Calculated properties

Fe<sub>2</sub>GaO<sub>12</sub>V<sub>3</sub> [Cmcm, no. 63] | r2SCAN+U | density 4.12 g/cm³ | energy above competing phases 6 meV/atom
STl<sub>2</sub> [P31m, no. 157] | r2SCAN meta-GGA | density 7.96 g/cm³ | energy above competing phases -101 meV/atom | cohesive energy 2.81 eV/atom [expt.: STl2 (R-3): cohesive energy = 2.52 eV per atom (heats of formation); STl2 (carlinite, R-3): density = 8.1 g/cm³]
La3YSi4O13 [P-1] | r2SCAN meta-GGA | density 4.81 g/cm³ | energy above competing phases 56 meV/atom | cohesive energy 6.79 eV/atom
Al8CO4N4 [P1] | r2SCAN meta-GGA | density 3.06 g/cm³ | energy above competing phases 29 meV/atom | cohesive energy 6.01 eV/atom
CsN<sub>21</sub>O<sub>6</sub>Ti<sub>24</sub> [C2/m, no. 12] | r2SCAN meta-GGA | density 4.88 g/cm³ | energy above competing phases 60 meV/atom | cohesive energy 6.55 eV/atom | states at Fermi level 0.31 per eV per atom
K2MgHfTe4 [P2/m] | r2SCAN+rVV10 | density 5.14 g/cm³ | energy above competing phases 4 meV/atom | cohesive energy 3.68 eV/atom
B<sub>3</sub>N<sub>3</sub>Na<sub>2</sub>Se<sub>4</sub>Sn<sub>3</sub> [P321, no. 150] | r2SCAN+rVV10 | density 4.43 g/cm³
Ge<sub>5</sub>La<sub>3</sub> [P-62c, no. 190] | r2SCAN meta-GGA | density 6.51 g/cm³ | energy above competing phases -16 meV/atom | cohesive energy 4.75 eV/atom | states at Fermi level 0.25 per eV per atom
GeO<sub>4</sub>W [Pnna, no. 52] | r2SCAN meta-GGA | density 6.75 g/cm³ | energy above competing phases 77 meV/atom | cohesive energy 5.80 eV/atom
NiPd<sub>2</sub>Sr<sub>5</sub>Zn<sub>2</sub> [Pnma, no. 62] | r2SCAN meta-GGA | density 4.89 g/cm³ | cohesive energy 2.83 eV/atom | states at Fermi level 0.53 per eV per atom
Ga<sub>2</sub>ZnZr [P4<sub>2</sub>/mmc, no. 131] | r2SCAN meta-GGA | density 7.45 g/cm³ | energy above competing phases -12 meV/atom | cohesive energy 3.74 eV/atom | states at Fermi level 0.23 per eV per atom
Cu<sub>2</sub>Te<sub>3</sub> [Pmma, no. 51] | r2SCAN meta-GGA | density 6.76 g/cm³ | energy above competing phases 86 meV/atom | cohesive energy 2.91 eV/atom | states at Fermi level 0.62 per eV per atom
Al<sub>4</sub>Hf<sub>36</sub>OSi<sub>16</sub> [Cm, no. 8], nonmagnetic calculation | r2SCAN meta-GGA | density 11.11 g/cm³ | cohesive energy 6.40 eV/atom | states at Fermi level 0.423 per eV per atom
Mg<sub>7</sub>N<sub>3</sub>Nb<sub>2</sub>O<sub>6</sub> [P-3m1, no. 164] | r2SCAN meta-GGA | density 4.64 g/cm³ | energy above competing phases 70 meV/atom | cohesive energy 5.50 eV/atom | states at Fermi level 0.07 per eV per atom
AgCaFS [Pcca, no. 54] | r2SCAN+rVV10 | density 4.87 g/cm³
α-GeSe [Pnma, no. 62] | r2SCAN meta-GGA | density 5.08 g/cm³ | cohesive energy 3.41 eV/atom [expt.: density = 5.6 g/cm³ (orthorhombic, 298 K), cohesive energy = 3.33 eV per atom (heats of formation)]